DFT results

According to HSE06, Rb2SnTe5 [I4/mcm] has a calculated bandgap energy of 1.09 eV.

According to HSE06, ordered In₀.₅Al₀.₅Sb [R3m] has a calculated bandgap energy of 1.11 eV.

According to HSE06, Ho₅Ni₂Te₂ [Cmcm] (ISPIN = 1) (remark: 4f levels left out) has a calculated bandgap energy of 0.00 eV.

As measured, Ga5O12Y3 (Ia-3d) has a band gap of 6.6 eV (garnet, 298 K). At the r2SCAN0 level, yttrium gallium garnet (Ga₅O₁₂Y₃) shows a calculated bandgap energy of 6.67 eV.

According to HSE06, CdCu₂Se₃SnTe [Cm] has a calculated bandgap energy of 0.64 eV.

According to HSE06, InO₃Tb [P6₃cm] (remark: 4f levels left out) has a calculated bandgap energy of 3.56 eV.

In experiments on C6Sr (P63/mmc), the band gap is 0 eV (a metal, no gap). According to r²SCAN, C₆Sr [P6₃/mmc] has a calculated bandgap energy of 0.00 eV.

At the r²SCAN level, CdO₆Pb₂Te [C2/c] shows a calculated bandgap energy of 2.47 eV.

According to r2SCAN+rVV10, Bi₂Sn₃Te₆ [R3̄m] has a calculated bandgap energy of 0.46 eV.

According to HSE06, BCd₂CuO₄ [I4̄2m] has a calculated bandgap energy of 0.89 eV.

At the HSE06 level, Pr₂S₂Se [Pnma] (remark: 4f levels left out) shows a calculated bandgap energy of 1.25 eV.

At the r²SCAN level, γ-Ca2SiO4 [Pnma] shows a calculated bandgap energy of 4.80 eV.

At the r²SCAN level, Ge₈Ni₇Pd [P1̄] shows a calculated bandgap energy of 0.00 eV.

According to HSE06+D3, Ga₂SiTe [I4̄2d] has a calculated bandgap energy of 1.38 eV.

At the r²SCAN level, NaCaTiTaO6 [P21] shows a calculated bandgap energy of 3.18 eV.

According to r²SCAN, Al₆Fe₅Mn [Cmmm] has a calculated bandgap energy of 0.00 eV.